Crystal	Space group	Functional	n-type weighted mobility μn(md*/m0)^(3/2) [cm² V⁻¹ s⁻¹]	μe ∥ c in a uniaxial crystal [cm² V⁻¹ s⁻¹]
tetragonal ordered Ga0.5Al0.5Sb	P-4m2	PBEsol, with HSE06's band energies	480	4100
tetragonal magnesium beryllium tin phosphide (MgBeSn2P4)	I-4	PBEsol, with HSE06's band energies	180	340
tetragonal ordered Mg0.25Zn0.75Se	I-42m	PBEsol, with HSE06's band energies	37	580
rhombohedral ordered In1.5Ga0.5O3	R-3	PBEsol, with HSE06's band energies	52	440
tetragonal copper aluminum sulfide (CuAlS2)	P-42c	PBEsol, with HSE06's band energies	78	570